With DFT-HSE06, we obtain for orthorhombic Na2O (Pnma, No. 62) a calculated band gap of 3.49 eV.
Calculations on triclinic Al7MgLu7SiO24 (P1, No. 1) with G0W0 with spin-orbit coupling yield a calculated band gap of 8.62 eV.
With DFT-HSE06, we obtain for orthorhombic CsC5 (Cmmm, No. 65) a calculated band gap of 0.00 eV.
In experiments on YLiF4 (I41/a), the band gap is 10.0 eV (scheelite). Calculations on tetragonal YLiF4 (I41/a, No. 88) with GW (G₀W₀@r2SCAN) yield a calculated band gap of 12.59 eV.
With DFT-HSE06, we obtain for BiInTe (Pnma) a calculated band gap of 0.96 eV.
With DFT-HSE06, we obtain for tetragonal HgMgTe2 (I-42d, No. 122) a calculated band gap of 1.63 eV.
Calculations on O3-CoLiO2 with DFT-HSE06 yield a calculated band gap of 4.28 eV.
With DFT-r2SCAN, we obtain for Sn2GeO6 (P21/c) a calculated band gap of 1.99 eV.
Calculations on Ba3BeO4 (R-3c) with r2SCAN+rVV10 yield a calculated band gap of 3.24 eV.
With DFT-r2SCAN, we obtain for monoclinic CuNd3O6 (C2/m, No. 12) (remark: 4f levels left out) a calculated band gap of 1.20 eV.
Calculations on orthorhombic MgBa2TeS2 (Pnma, No. 62) with DFT-HSE06 yield a calculated band gap of 2.47 eV.
Calculations on GeTa2O6 (C2/c) with DFT-HSE06 yield a calculated band gap of 3.34 eV.